Computed values

Task: estimate the hybrid DFT (HSE06) result for C on O's site next to interstitial H in HfO2 (space group Pca21) (charge 0, spin 1/2, on the O site with 3 Hf at a mean 2.10 Å, about C1 symmetry, nucleus: Hf with 6 O at 2.05 to 2.27 Å and 1 C at 2.27 Å, 2.27 Å from the atom with the most spin) (remark: this charge is never the stable one; the electron may be partly the host's own; the isotropic part lacks core polarization).
Answer: isotropic ¹⁷⁷Hf hyperfine coupling a 72.3 MHz and axial ¹⁷⁷Hf hyperfine coupling b (A∥ = a + 2b) 7.53 MHz